Calculations on a Ga atom (bonded to 4 O at 1.80 to 1.99 Å) in amorphous Ga-Zn-O with Ga:Zn = 2:1 (defect-free, quenched sample 8) with r2SCAN with semicore states (remark: such values missed their lab check; a learned potential made the glass) yield a quadrupole coupling C_Q of ⁷¹Ga of 25.6 MHz.
With LAK on r2SCAN geometries, we obtain for a Ga atom (bonded to 4 O; 3.87 Å from the defect) (the higher in coupling of 2 such) at an O vacancy (charge +2; the missing O was bonded to 3 Ga; nearest metals Ga at 1.8 Å, Ga at 1.9 Å, Ga at 3.3 Å, Ga at 3.5 Å and Ga at 3.6 Å) in amorphous In-Ga-O with In:Ga = 1:5 (remark: such values missed their lab check; a learned potential made the glass; includes a lasting rearrangement of the glass) a quadrupole coupling C_Q of ⁷¹Ga of -9.0 MHz.
With LAK on r2SCAN geometries, we obtain for a Ga atom (bonded to 4 O; 1.76 Å from the defect) at an O vacancy (charge +2; the missing O was bonded to 3 Ga; nearest metals Ga at 1.7 Å, Ga at 2.0 Å, Ga at 2.8 Å, Ga at 3.3 Å and Ga at 3.3 Å) in amorphous Ga2O3 (remark: such values missed their lab check; a learned potential made the glass; includes a lasting rearrangement of the glass; the sign means little, as η is near 1) a quadrupole coupling C_Q of ⁷¹Ga of 15.1 MHz.
With r²SCAN, we obtain for a Ga atom (bonded to 5 O; 2.92 Å from the defect) at an O vacancy holding one H (charge -1; as H on metal; the missing O was bonded to 2 In, 1 Ga and 1 Zn; nearest metals In at 1.7 Å, Zn at 2.2 Å, Ga at 2.3 Å, In at 3.1 Å and Ga at 3.4 Å) in In-Ga-Zn oxide (amorphous, 2:3:1 metal atomic ratio) (remark: such values missed their lab check; a learned potential made the glass; it may ionize in a larger cell; metals trap two of the electrons, and in HSE06 such forms are almost never as stable as charge +1) a quadrupole coupling C_Q of ⁷¹Ga of 11.8 MHz and a field-gradient asymmetry η of 0.84.
With r²SCAN, we obtain for a Ga atom (bonded to 4 O; 2.86 Å from the defect) at interstitial H (charge -1; as H on metal; nearest metals Ga at 1.5 Å, Ga at 2.5 Å, Ga at 2.8 Å, Ga at 2.9 Å and Ga at 2.9 Å) in amorphous Ga-Zn-O with Ga:Zn = 5:1 (remark: such values missed their lab check; a learned potential made the glass; usually not the lowest form at this charge; includes a lasting rearrangement of the glass) a quadrupole coupling C_Q of ⁷¹Ga of 11.9 MHz and a field-gradient asymmetry η of 0.81.
With r2SCAN with semicore states, we obtain for a Ga atom (bonded to 4 O at 1.82 to 1.89 Å) in amorphous In-Ga-Zn oxide (In:Ga:Zn = 1:4:1) (defect-free, quenched sample 5) (remark: such values missed their lab check; a learned potential made the glass) a quadrupole coupling C_Q of ⁷¹Ga of -16.8 MHz.
With HSE06 on r2SCAN geometries, we obtain for a Ga atom (bonded to 4 O; 3.52 Å from the defect) at interstitial H (charge -1; as H on metal; nearest metals Ga at 1.7 Å, In at 1.8 Å, Zn at 3.0 Å, In at 3.0 Å and Zn at 3.1 Å) in In-Ga-Zn oxide (amorphous, 2:1:2 metal atomic ratio) (remark: such values missed their lab check; a learned potential made the glass; usually not the lowest form at this charge; includes a lasting rearrangement of the glass) a quadrupole coupling C_Q of ⁷¹Ga of -13.7 MHz.
Calculations on a Ga atom (bonded to 4 O; 3.70 Å from the defect) at an O vacancy holding one H (charge -1; as H on metal; the missing O was bonded to 1 In, 1 Ga and 1 Zn; nearest metals In at 1.6 Å, Zn at 1.9 Å, Ga at 2.1 Å, Ga at 3.1 Å and Ga at 3.3 Å) in amorphous In-Ga-Zn oxide (In:Ga:Zn = 1:2:1) with r²SCAN (remark: such values missed their lab check; a learned potential made the glass; it may ionize in a larger cell; metals trap two of the electrons, and in HSE06 such forms are almost never as stable as charge +1; includes a lasting rearrangement of the glass) yield a quadrupole coupling C_Q of ⁷¹Ga of 15.2 MHz and a field-gradient asymmetry η of 0.84.
With r²SCAN, we obtain for a Ga atom (bonded to 5 O and 1 H; to 5 O without the defect; 2.10 Å from the defect) at an O vacancy with two H 3.5 and 4.1 Å away (charge 0; as two H on metals; the missing O was bonded to 1 In and 2 Ga; the metals nearest to the vacant site are Ga at 2.0 Å, In at 2.0 Å, Ga at 2.3 Å, In at 3.0 Å and In at 3.5 Å) in amorphous In-Ga-O with In:Ga = 1:2 (remark: such values missed their lab check; a learned potential made the glass) a quadrupole coupling C_Q of ⁷¹Ga of -21.3 MHz and a field-gradient asymmetry η of 0.69.
With HSE06 on r2SCAN geometries, we obtain for a Ga atom (bonded to 6 O; 2.67 Å from the defect) at interstitial H (charge -1; as a hydroxyl; nearest metals In at 2.5 Å, Ga at 2.7 Å, In at 2.8 Å, In at 2.8 Å and Ga at 2.9 Å) in amorphous In-Ga-O with In:Ga = 2:1 (remark: such values missed their lab check; a learned potential made the glass; it may ionize in a larger cell; metals trap two of the electrons, and in HSE06 such forms are almost never as stable as charge +1; includes a lasting rearrangement of the glass) a quadrupole coupling C_Q of ⁷¹Ga of 21.3 MHz.
With r²SCAN, we obtain for a Ga atom (bonded to 4 O; to 5 O without the defect; 3.71 Å from the defect) at an O vacancy holding two H (charge 0; as two H on metals; the missing O was bonded to 3 In and 1 Ga; nearest metals Ga at 1.9 Å, In at 2.3 Å, In at 2.4 Å, In at 2.8 Å and Zn at 3.3 Å) in amorphous InGaZnO4 of low density (5.53 g/cm³) (remark: such values missed their lab check; a learned potential made the glass; includes a lasting rearrangement of the glass) a quadrupole coupling C_Q of ⁷¹Ga of 14.5 MHz and a field-gradient asymmetry η of 0.64.
With r2SCAN with semicore states, we obtain for a Ga atom (bonded to 4 O at 1.83 to 1.89 Å) (the 2nd highest in coupling of 3 such) in In-Ga-Zn oxide (amorphous, 1:3:6 metal atomic ratio) (defect-free, quenched sample 5) (remark: such values missed their lab check; a learned potential made the glass) a quadrupole coupling C_Q of ⁷¹Ga of 13.3 MHz.
Calculations on a Ga atom (bonded to 4 O at 1.83 to 2.02 Å) in In-Ga-Zn oxide (amorphous, 1:3:2 metal atomic ratio) (defect-free, quenched sample 8) with LAK on r2SCAN geometries (remark: such values missed their lab check; a learned potential made the glass) yield a quadrupole coupling C_Q of ⁷¹Ga of -22.4 MHz.
Calculations on a Ga atom (bonded to 4 O; 3.03 Å from the defect) at an O vacancy with one H 3.6 Å away (charge -1; as H on metal; the missing O was bonded to 3 In; the metals nearest to the vacant site are Ga at 1.7 Å, In at 1.7 Å, In at 2.3 Å, In at 3.1 Å and In at 3.1 Å) in In-Ga-Zn oxide (amorphous, 3:1:1 metal atomic ratio) with r²SCAN (remark: such values missed their lab check; a learned potential made the glass; it may ionize in a larger cell; metals trap two of the electrons, and in HSE06 such forms are almost never as stable as charge +1; the sign means little, as η is near 1) yield a quadrupole coupling C_Q of ⁷¹Ga of -15.2 MHz and a field-gradient asymmetry η of 0.93.
Calculations on a Ga atom (bonded to 5 O at 1.88 to 2.01 Å) in amorphous Ga-Zn-O with Ga:Zn = 1:2 (defect-free, quenched sample 3) with LAK on r2SCAN geometries (remark: such values missed their lab check; a learned potential made the glass) yield a quadrupole coupling C_Q of ⁷¹Ga of 5.5 MHz.
Calculations on a Ga atom (bonded to 4 O; 3.39 Å from the defect) at an O vacancy holding one H (charge +1; as H on metal; the missing O was bonded to 1 Ga and 3 Zn; nearest metals Ga at 1.8 Å, Zn at 2.1 Å, Zn at 2.4 Å, Zn at 2.5 Å and In at 3.2 Å) in In-Ga-Zn oxide (amorphous, 3:2:1 metal atomic ratio) with LAK on r2SCAN geometries (remark: such values missed their lab check; a learned potential made the glass) yield a quadrupole coupling C_Q of ⁷¹Ga of 21.8 MHz.
With r²SCAN, we obtain for a Ga atom (bonded to 4 O; 3.21 Å from the defect) at interstitial H (charge -1; as H on metal; nearest metals Zn at 1.6 Å, Zn at 1.7 Å, Ga at 3.2 Å, Ga at 3.2 Å and Ga at 3.5 Å) in amorphous Ga-Zn oxide (Ga:Zn = 1:1) (remark: such values missed their lab check; a learned potential made the glass; usually not the lowest form at this charge; includes a lasting rearrangement of the glass) a quadrupole coupling C_Q of ⁷¹Ga of 13.9 MHz and a field-gradient asymmetry η of 0.54.
With r²SCAN, we obtain for a Ga atom (with a share of the trapped electrons; neighbours O at 1.88, 1.93 and 1.96 Å; nearest metal Zn at 2.65 Å; 1.74 Å from the defect) at an O vacancy holding one H (charge -1; as H on metal; the missing O was bonded to 1 In, 1 Ga and 1 Zn; nearest metals Zn at 1.7 Å, Ga at 1.7 Å, In at 2.3 Å, In at 2.8 Å and Zn at 3.2 Å) in In-Ga-Zn oxide (amorphous, 2:1:3 metal atomic ratio) (remark: such values missed their lab check; a learned potential made the glass; it may ionize in a larger cell; metals trap two of the electrons, and in HSE06 such forms are almost never as stable as charge +1) a quadrupole coupling C_Q of ⁷¹Ga of -20.8 MHz and a field-gradient asymmetry η of 0.59.